First-principles data

Ba1 Ge1 O6 Te1 (P-31c)
functional: r²SCAN
rms displacement along one axis at 298 K (Ba): 0.092 Å
rms displacement along one axis at 298 K (Ge): 0.070 Å
rms displacement along one axis at 298 K (Te): 0.066 Å
rms displacement along one axis at 298 K (O): 0.088 Å

Ca3 Na2 O10 Si3 (C2/c)
functional: r²SCAN
rms displacement along one axis at 298 K (Na): 0.112 Å
rms displacement along one axis at 298 K (Ca): 0.086 Å
rms displacement along one axis at 298 K (Si): 0.071 Å
rms displacement along one axis at 298 K (O): 0.091 Å

Bi1 Rb2 Tl1 (P2$_1$/m)
functional: r²SCAN+rVV10
rms displacement along one axis at 298 K (Rb): 0.188 Å
rms displacement along one axis at 298 K (Tl): 0.182 Å
rms displacement along one axis at 298 K (Bi): 0.171 Å

F6 Mg1 Rh1 (R-3)
functional: r²SCAN
rms displacement along one axis at 298 K (Mg): 0.096 Å
rms displacement along one axis at 298 K (Rh): 0.081 Å
rms displacement along one axis at 298 K (F): 0.115 Å

Ag1 Ba1 (Pnma)
functional: r²SCAN
rms displacement along one axis at 298 K (Ba): 0.141 Å
rms displacement along one axis at 298 K (Ag): 0.149 Å

CaHf(BO3)2 (R-3)
functional: r²SCAN
rms displacement along one axis at 298 K (Ca): 0.084 Å
rms displacement along one axis at 298 K (Hf): 0.066 Å
rms displacement along one axis at 298 K (B): 0.074 Å
rms displacement along one axis at 298 K (O): 0.086 Å

ZnIn2SnO6 (R3)
functional: r²SCAN
rms displacement along one axis at 298 K (Zn): 0.084 Å
rms displacement along one axis at 298 K (In): 0.067 Å
rms displacement along one axis at 298 K (Sn): 0.062 Å
rms displacement along one axis at 298 K (O): 0.077 Å

Sr3MnN3 (P63/m)
functional: r²SCAN
rms displacement along one axis at 298 K (Sr): 0.091 Å
rms displacement along one axis at 298 K (Mn): 0.077 Å
rms displacement along one axis at 298 K (N): 0.096 Å